When the gas-phase abstraction Ru(dmbd)(CO)3 + Br → Ru(CH3C(CH2)C(CH2)CH2)(CO)3 + HBr (dmbd: 2,3-dimethylbutadiene) is calculated with ωB97X-D3(BJ), the Hirshfeld charge on the Ru in the first product is 0.29 e, the Br-H distance (new bond in the second product) is 1.42 Å, the Br-H Mayer bond order (new bond in the second product) is 0.99 and the Hirshfeld charge on the Br in the second product is -0.10 e. When the gas-phase abstraction Ru(CH3)Cp(CO)2 + CH3 → Ru(CH2)Cp(CO)2 + CH4 is calculated with ωB97X-D3(BJ), the Hirshfeld charge on the Ru in the first product is 0.33 e, the C-H distance (new bond in the second product) is 1.10 Å, the C-H Mayer bond order (new bond in the second product) is 1.00 and the Hirshfeld charge on the C in the second product is -0.17 e.